Simulation summary

compound  symmetry  case  functional  remark  result
TaHf2VC4  R-3m, rhombohedral  -  v2-sregTM  -  density of states N(E) averaged over approximately E_F ± 0.4 eV 0.332 states/eV per atom
VNbO5  Pnma, orthorhombic  hafnium-for-niobium substitution, on 1 of 4 sublattice sites  r2SCAN  doubtful  substitution energy E_sub 0.18 eV
Ni2Gd2Mg3  Cmmm, orthorhombic  -  HSE06  -  density of states N(E) averaged over approximately E_F ± 0.2 eV 0.451 states/eV per atom; electron spin polarization in an energy window around E_F 8.33 %; max. atomic spin moment m_s 7.158 μB
Cd4KAs3  R-3m, rhombohedral  selenium-for-arsenic substitution (8-fold site), on 1 of 12 sublattice sites  r2SCAN  -  lattice parameter along the a axis 4.525 Å; unit-cell edge length c 36.15 Å; mean dopant-site bond length (CN = 8) 3.034 Å; volume change per atom 1.051 %
CdZnSeTe  I212121  neutral Te vacancy (site 1 of 2), 32-atom cell, from the pure elements  r2SCAN+SOC  doubtful: it includes the strain energy of another functional's geometry  E_form 3.09 eV
niobium monoxide  Pm-3m, cubic  rhodium-for-niobium substitution, on 1 of 12 sublattice sites  AM05  doubtful: the run may have ended in a false, metastable or unconverged electronic or spin state  density of states N(E) averaged over approximately E_F ± 0.4 eV 0.485 states/eV per atom; total magnetic moment per cell 0.001 μB; max. atomic spin moment m_s 0.001 μB
Zn3Al  I4/mmm  neutral Zn vacancy (site 1 of 2), 32-atom cell, Zn-rich  HSE06  doubtful: it includes the strain energy of another functional's geometry  E_form 0.32 eV
Mo12AlTi  P2/m, monoclinic  -  MACE-MPA-0 (machine-learned potential)  -  speed of sound (shear waves, polycrystal) 3.356 km/s; θ_D from the mean sound velocity 447.8 K
NiNb2As  P2_1/m, monoclinic  (0 1 0) face, 5.4 Å thick film  r2SCAN  -  mean nearest-neighbour (NN) spacing 2.432 Å; geometric slab thickness excluding atomic radii 4.207 Å; shortest interatomic distance 2.334 Å
Pd2K2RbCsTe4  C2, monoclinic  -  PBEsol  -  volume 33.9 Å³ per atom
Mg2Cd3S4Te  R3m  -  PET-OMat-S (machine-learned potential)  -  modulus of rigidity (Hill average) 16.13 GPa; Young's modulus (Voigt–Reuss–Hill average) 43.50 GPa; c11 74.10 GPa; c12 36.03 GPa; c13 31.99 GPa; c33 82.63 GPa
GaNiZr4  I422, tetragonal  neutral gallium-on-nickel antisite, 24-atom host supercell  r2SCAN+rVV10  -  density of states N(E) averaged over approximately E_F ± 0.4 eV 1.053 states/eV per atom
Ag3PSe4  Pmn2_1, orthorhombic  (1 0 0) face, 3.9 Å thick film  HLE17  -  calculated E_g 1.56 eV
Pt4BaAs6  C2/c, monoclinic  silicon-for-arsenic substitution (site 1 of 3), 8.33% Si doping  TASK  -  calculated widest band gap in the vicinity of the Fermi level 0.400 eV; calculated electronic gap between occupied and empty levels 0.000 eV
GaIn2P2Sb  I-4m2, tetragonal  (1 0 0) face, 10.5 Å thick film  HISS  -  electron affinity (EA) 3.97 eV
Ru6Hf2C  Fm-3m, cubic  (1 1 1) face, 13.7 Å thick film  PBEsol  -  surface energy per unit area 2.82 J m⁻²